RPBE//rev-vdW-DF2 run on Al(Me-amd)(CH3) adsorption on the Al/Ir-terminated (110) surface of IrAl, Me-amd: N,N'-dimethylacetamidinate (remark: the same calculation in rev-vdW-DF2 missed its lab check) finished: E_f (vs. Al(s), CH4(g), NH3(g), H2(g)) = 4.06 eV
HSE06 on r2SCAN+rVV10 geometries run on 2-QL Ga2Se3 film (α-In2Se3 prototype) with AbBcA–BaCcB stacking and an octahedral–octahedral interface, stacking listed bottom to top, anions in uppercase (remark: not checked against measurements) finished: VBM vs. upper vacuum level (at 0.32 of Γ→M) = -5.250 eV, VBM weight on layer 1 from the bottom = 66 %, VBM weight on layer 2 from the bottom = 34 %, CBM at Γ vs. vacuum (top surface) = -3.545 eV, fraction of the CBM probability density in layer 1 from the bottom = 46 %, fraction of the CBM probability density in layer 2 from the bottom = 54 %
B2GP-PLYP-D3(BJ)//ωB97X-D3(BJ) run on gas-phase ion-pair formation e⁻ + Ti(tBu)Cl3 → Ti(tBu)Cl2⁺ + Cl⁻ + e⁻ (remark: not checked against measurements) finished: 0 K thermochemical limit for the reaction = 7.89 eV
HSE06-D3(BJ)//r2SCAN+rVV10 run on methylated amorphous SiO2 with 2.8 Si-CH3/nm² and 1.4 OH/nm² (model of SiOCH), reaction O-H* + SiPh(OMe)3 → O-SiPh(OMe)2* + MeOH (SiPh(OMe)3 = trimethoxy(phenyl)silane), supercell area of 1.45 nm² (remark: not checked against measurements; one patch of a glass that a learned potential made; the slab may have a lower form) finished: final-state energy with products adsorbed, relative to reactants at infinite separation = -1.15 eV, energy of the separated products relative to the separated reactants = -0.73 eV, reaction energy from the separated reactants to the separated products, with the surface annealed = -0.93 eV, product desorption energy = 0.43 eV
r²SCAN run on amorphous In-Ga-Zn oxide (In:Ga:Zn = 2:1:1), In atom (bonded to 6 O; 3.38 Å from the defect) at interstitial H (charge -1; as H on metal; nearest metals In at 1.8 Å, Zn at 1.9 Å, Zn at 1.9 Å, Zn at 2.3 Å and Ga at 3.2 Å) (remark: not checked against measurements; a learned potential made the glass; usually not the lowest form at this charge; without the cell's charged background, about 0.2 eV higher per unit of positive charge; with the core hole its sign may differ) finished: initial-state indium 1s core-electron binding energy minus its mean value in the film without defects = -0.02 eV, initial-state In 1s core-level binding energy shift relative to the same atom in the defect-free structure = -0.11 eV
HSE06 at r2SCAN's lattice run on silicon, complex formed by N at a substitutional site and Te at a substitutional site (NSi–TeSi), charge +1, C3v symmetry, local vibrational mode: the only one, 2-fold degenerate finished: vibrational wavenumber in the harmonic approximation using a cell with 64 sites and a single k point = 698 cm-1
optB88-vdW//rev-vdW-DF2 run on the reaction CH3C(N)NH2* → CH3C(N)NH* + H* on Co(0001) (remark: the same calculation in rev-vdW-DF2 missed its lab check) finished: barrier height from the adsorbed reactant to the transition state = 1.09 eV
r2SCAN+rVV10 run on Ir(111), with a quarter layer of O in fcc hollows (2×2), surface Ir atom (bonded to H and 9 Ir; 1.2 Å below the adsorbate-free surface's top heavy atom; one of 2 alike) beside intact adsorbed HfCp(NMe2)3, coverage 0.98 per nm² finished: bond length d(Ir-H) = 1.74 angstrom, length of the shortest iridium–iridium bond = 2.70 angstrom, length of the longest iridium–iridium bond = 2.73 angstrom
HSE06 on r2SCAN geometries run on amorphous In-Ga-Zn oxide (In:Ga:Zn = 1:1:2), O atom (bonded to 1 In, 2 Ga and 1 Zn; 3.08 Å from the defect) at an O vacancy holding one H (charge +1; as H on metal; the missing O was bonded to 1 In and 2 Zn; nearest metals Zn at 1.8 Å, In at 2.0 Å, Zn at 2.8 Å, Zn at 2.9 Å and Zn at 3.0 Å) (remark: such values missed their lab check; a learned potential made the glass) finished: ¹⁷O quadrupolar coupling constant C_Q = 3.55 MHz
r2SCAN ΔSCF on r2SCAN+rVV10 geometries run on bare CoSi2(111), ending in a Si-Co-Si trilayer, C atom (bonded to 3 H and N; one of 4 alike) of intact adsorbed Zr(NEtMe)4, coverage 0.91 per nm² (remark: not checked against measurements) finished: core-level C 1s binding-energy shift (relative to C bonded to 3 H and N in gaseous Zr(NEtMe)4, after adding the adsorbate-free surface's work function) = -0.22 eV, initial-state part of the C 1s shift (relative to C bonded to 3 H and N in gaseous Zr(NEtMe)4, after adding the adsorbate-free surface's work function) = 1.77 eV, final-state (screening) part of the C 1s shift (relative to C bonded to 3 H and N in gaseous Zr(NEtMe)4, after adding the adsorbate-free surface's work function) = -1.99 eV
LAK run on Si_Hf in a stack of (010)-oriented m-HfO2 between (110)-oriented Mo electrodes, interface #1, 2.9 Å from the electrode's outermost atomic layer, first shell of 1 Mo and 5 O, 9.4×10¹³/cm² (remark: one site in one model; includes another atom's leaving its site) finished: defect-induced gain in Bader electrons of the electrode = -0.89, net atomic charge of Si from Bader analysis = 1.95 e
ωB97X-D3(BJ) run on product complex of the gas-phase reaction Hf(CH3)2Cp2 + SiH(NH2)3 → HfH(CH3)Cp2 + Si(CH3)(NH2)3, singlet; second reactant: a molecular model of a hydride on nitride; surface modeled: silicon nitride finished: S_rel (298 K, 1 bar, separated reactants as zero) = -203.3 J/(mol K), additional inter-reactant Hf–N bond distance = 2.45 angstrom, MBO(Hf–N) for the additional bond between reactants 1 and 2 = 0.39, net Hirshfeld charge on the first reactant moiety = -0.06 e
scalar-relativistic LDA run on isolated neutral Zn–Hg atom pair, state: lowest found, energy reference: free atoms (remark: not checked against measurements) finished: E_int at R = 0.8 Å = 500.5 eV, E_int at R = 0.9 Å = 309.0 eV, E_int at R = 1 Å = 195.8 eV, E_int at R = 1.1 Å = 125.6 eV, E_int at R = 1.2 Å = 80.48 eV, E_int at R = 1.3 Å = 51.78 eV
LDA run on ZrO2 in the tetragonal P42/nmc phase with 6.25% aluminum and 6.25% tantalum substitution on the cation sublattice, epitaxially strained to the (001) plane of the polar phase at -2% biaxial strain, in its own lowest-energy orientation, single Zr28Al2Ta2O64 SQS (remark: not checked against measurements) finished: average high-frequency dielectric constant ε_∞ = 5.52
r2SCAN+rVV10 run on tetragonal (P42/nmc) HfO2 with Ca on 3.12% of the cation sites and compensating vacancies on 1.56% of the O sites, clamped to the polar phase's (111) plane at +1% biaxial strain, in its own lowest orientation, one quasi-random Hf31CaO63 cell (remark: the tetragonal cell is distorted, and is tetragonal only on average) finished: mass density = 10.258 g/cm^3, effective polar phonon frequency ω_eff = 261 cm-1
GGA-PBEsol run on tetragonal (P42/nmc) HfO2 with Zr on 25% of the cation sites, the dopants occupying adjacent cation planes in turn, normal to the b axis of the polar phase, Hf24Zr8O64 periodic cell, no epitaxial constraint, relaxed lattice finished: shortest edge length of the pseudo-cubic unit cell = 5.051 angstrom, median of the three pseudocubic lattice parameters = 5.051 angstrom, longest pseudocubic lattice constant = 5.171 angstrom
rev-vdW-DF2 on r2SCAN+rVV10 geometries run on hydrogenated amorphous silicon nitride (a-SiN:H, 20 at.% H, Si44N62H26 supercell), one NH3 molecule, min.-energy site, 1 cell, d(center–nearest atom) = 0.93 Å in pristine glass, min. contact d(N···H) = 1.89 Å (remark: not checked against measurements; the glass is a bond-switching model; for the intact gas, which may also react with the glass; counted from a lower form of the glass) finished: E(host + dissolved gas) − E(host) − E(free gas) = -0.55 eV
transition-state theory on optB88-vdW//r2SCAN+rVV10 run on clean TiSi2(001) with the C54 structure, reaction HfCl4 → HfCl3* + Cl* at a full inhibitor layer of aniline (bound by aniline → C6H6N* + H*; 4.5 per nm²), less one molecule per cell,, surface cell area 1.57 nm², p = 10 Pa (remark: not checked against measurements; from a constrained structure, not a true saddle; the inhibitors move aside, over an unknown barrier; the product can fall back, so it assumes a further step that takes 1 s; the slab has a lower form; the top may be a constrained point on the way into the layer; with estimated vibrations) finished: log10 of the net rate per site in s⁻¹ at 150 °C, for this reaction in the absence of competing ones = -8.5, log10 of the net rate per site in s⁻¹ at 250 °C, for this reaction in the absence of competing ones = -9.5, log10 of the net rate per site in s⁻¹ at 350 °C, for this reaction in the absence of competing ones = -10.2
r2SCAN-D4//ωB97X-D3(BJ) run on the gas-phase dissociation GaCl2(OCH2CF3) → GaCl(OCH2CF3) + Cl (remark: not checked against measurements) finished: BDE at 0 K = 4.17 eV
PBE0-D3(BJ)//ωB97X-D3(BJ) run on gaseous ZrCl4(NH3), name: amminetetrachlorozirconium (remark: not checked against measurements) finished: vertical IP = 10.69 eV, adiabatic ionization energy = 9.81 eV, vertical electron affinity (VEA) = 0.75 eV, EA_adiab = 1.23 eV, first VDE of the corresponding monoanion = 1.71 eV
rev-vdW-DF2//r2SCAN+rVV10 run on GaEt3 adsorbed on hydroxylated anatase TiO2(001), with 4.7 terminal OH per nm², non-dissociative adsorption, θ = 0.78 nm⁻² (remark: not checked against measurements; the real surface's reconstruction is left out) finished: binding energy to the surface (negative if bound) = -0.80 eV
transition-state theory on r2SCAN+rVV10 run on a-Al2O3 slab with 7.2 surface OH per nm², reaction O-[C4H12NSi]* + Ru(EtCp)2 → O-Ru(EtCp)* + [C4H12NSi]EtCp (Ru(EtCp)2 = bis(ethylcyclopentadienyl)ruthenium) at a full inhibitor layer of bis(dimethylamino)dimethylsilane (bound by SiMe2(NMe2)2 + H* → SiC4H12N* + C2H7N; 1.8 per nm²), less one molecule per cell,, surface cell area 1.11 nm², p = 10 Pa (remark: not checked against measurements; a higher saddle may lie on the way; from a constrained structure, not a true saddle; one patch of a glass that a learned potential made; the slab has a lower form; with estimated vibrations) finished: log10 of the forward prefactor in s⁻¹ at 250 °C, with the adsorbed state as the initial state = 12.1, log10 of the surface reaction rate constant relative to the adsorbed state, k in s⁻¹, T = 250 °C = -28.0
RPBE//rev-vdW-DF2 run on CH2CCH/PtSi(011), Si-terminated, axes b < a < c (remark: the same calculation in rev-vdW-DF2 missed its lab check) finished: formation energy relative to CH4(g) and H2(g) = 4.31 eV
optB88-vdW//rev-vdW-DF2 run on elementary step Ru(OH)* + * → Ru* + OH* on Ru(0001) (remark: this method puts whole depositions too far uphill) finished: ΔE_rxn (species adsorbed separately) = 0.33 eV
GGA-PBEsol run on wurtzite AlN in P63mc, H on N's site, neutral, H relaxed off the site, like an interstitial beside a vacancy finished: H···N contact distance for the 3rd to 4th closest of the N atoms adjacent to H or to its site before relaxation = 2.30 angstrom, longitudinal spring constant between hydrogen and its 3rd through 4th nearest nitrogen atoms among the neighbors of its relaxed and initial positions = 2.5 eV/Å², hydrogen–aluminum separation for the 4th closest Al in the combined coordination environment of H and its unrelaxed site = 3.27 angstrom, H–Al stretching force constant for the 4th nearest Al among the neighbors of H and of its initial site = 0.0 eV/Å², hydrogen–aluminum separation for the 5th closest Al in the combined coordination environment of H and its unrelaxed site = 3.28 angstrom, H–Al stretching force constant for the 5th nearest Al among the neighbors of H and of its initial site = -0.2 eV/Å²
RPBE//rev-vdW-DF2 run on the reaction MoO(OH)* → MoO2* + H* on Si-terminated Mo3Si(110) (remark: this method puts whole depositions too far uphill) finished: ΔE_rxn (species adsorbed separately) = -0.25 eV
r2SCAN+rVV10 run on (110) RuAl with 4.0 Cl nm⁻² on its terrace, etch step *AlCl2 + *Cl → AlCl3(g) (the Al is an adatom, and takes Cl from the terrace), cell area 1.00 nm² (remark: not checked against measurements; r2SCAN+rVV10's magnetism here may be an artefact) finished: reverse activation energy from the adsorbed products = 0.14 eV
PBE0-D3(BJ)//ωB97X-D3(BJ) run on gas-phase dissociative electron attachment e⁻ + FNO2 → FNO⁻ (much stretched) + O (remark: not checked against measurements) finished: 0 K thermochemical limit for the reaction = 1.85 eV
LC-ωPBE-D3(BJ)/SMD//B3LYP-D4 run on Si–H bond oxidation by peracetic acid (PAA) in water for the SiH(GeH3)F-H cluster model of SiGe, 3 extra explicit H2O, [etchant] = 1 M, multistep oxidation pathway (remark: this method missed its lab check) finished: relative Gibbs energy of the pre-reactive complex (25 °C, separated reactants as zero) = 22.2 kJ mol⁻¹, relative Gibbs energy of TS1 (Si-O bond forming and H transfer, 25 °C, separated reactants taken as zero) = 35.4 kJ mol⁻¹, G(adduct intermediate) − G(separated reactants) at 25 °C = 37.3 kJ mol⁻¹, G_rel of TS2 (H–O formation + Si–H scission + O–O scission + H transfer, 25 °C, zero at isolated reactants) = 104.6 kJ mol⁻¹, free energy of the product complex with respect to the isolated reactants at 25 °C = -428.7 kJ mol⁻¹
scalar-relativistic r2SCAN run on isolated neutral Na–In atom pair, μ < 0 if In is δ−, lowest-energy electronic solution found finished: dipole moment μ at an interatomic distance of 0.2 Å = -1.00 D, dipole moment μ at an interatomic distance of 0.25 Å = -1.80 D, dipole moment μ at an interatomic distance of 0.3 Å = -2.54 D, dipole moment μ at an interatomic distance of 0.35 Å = -3.04 D, dipole moment μ at an interatomic distance of 0.4 Å = -0.11 D, dipole moment μ at an interatomic distance of 0.45 Å = -0.75 D
ωB97M-V/SMD//B3LYP-D4 run on the aqueous oxidation of the Si-Si bond of SiF-Si across the dimer of a nine-atom cage cut from Si(100) and capped with H (a cluster model of silicon) by H2O2, 3 further explicit waters, etchant at 1 mol/L, multistep oxidation (remark: this method missed its lab check) finished: electronic energy of the pre-reaction complex with respect to the separated reactants = -25.2 kJ mol⁻¹, electronic energy of the first saddle point (Si–O bond making with H transfer) relative to the separated-reactant asymptote = 16.9 kJ mol⁻¹, electronic energy change on forming the intermediate adduct from the isolated reactants = 12.9 kJ mol⁻¹, electronic energy of the second transition state relative to the separated reactants (Si-O forms, Si-Si breaks, O-O breaks and 2 H transfers) = 28.3 kJ/mol, ΔE_elec of the product complex vs. separated reactants = -540.6 kJ mol⁻¹
ωB97X-D3(BJ) run on gaseous GeOI⁺, singlet, rearranged, cation of: iodooxogermanium finished: zero-point vibrational energy = 0.091 eV